First-principles data

Q: What does OFR2 give for Au4 Mn1 Zn3 (space group I4/mmm, tetragonal) (remark: doubtful: it includes the strain energy of another functional's geometry)?
A: The ΔEf is -0.19 eV atom⁻¹.

Q: What does r2SCAN+D3(BJ)-ATM give for Ge2 Ru1 V5 (space group P4̄m2, tetragonal)?
A: The ΔEf is -0.49 eV atom⁻¹.

Q: What does SevenNet-0 (machine-learned potential) give for Ni1 Pt2 Ti3 (space group P2₁/m, monoclinic)?
A: The ΔEf is -0.82 eV atom⁻¹.

Task: estimate the GGA-PBEsol result for Fe1 La2 O6 Zn1 (space group R3̄, rhombohedral) (remark: doubtful).
Answer: ΔEf -2.52 eV atom⁻¹

Q: What does PET-OMAD-S (machine-learned potential) give for In3Al4AsSb6 (space group R3m)?
A: The ΔEf is -0.10 eV atom⁻¹.

Q: What does r²SCAN give for Br2 I2 Pb1 Rb2 (space group I4/mmm, tetragonal)?
A: The ΔEf is -1.57 eV atom⁻¹.

Task: estimate the r²SCAN result for Au2 Mo1 (space group Cmcm, orthorhombic).
Answer: ΔEf 0.29 eV atom⁻¹

Q: What does r²SCAN give for Bi3 La6 P1 Se2 (space group C2/m, monoclinic)?
A: The ΔEf is -1.70 eV atom⁻¹.

Q: What does DFT-LDA give for AuTlI4 (space group C2/m) (remark: doubtful: it includes the strain energy of another functional's geometry)?
A: The ΔEf is -0.53 eV atom⁻¹.

Q: What does GGA-PBEsol give for Cu2 S5 Y2 (space group P4₂/m, tetragonal)?
A: The ΔEf is -1.17 eV atom⁻¹.

Task: estimate the BEEF-vdW result for Al4 Sb3 Se1 (space group Cmmm, orthorhombic).
Answer: ΔEf -0.03 eV atom⁻¹

Task: estimate the GGA-PBEsol result for Ga2 Po4 Zn1 (space group Ama2, orthorhombic).
Answer: ΔEf -0.13 eV atom⁻¹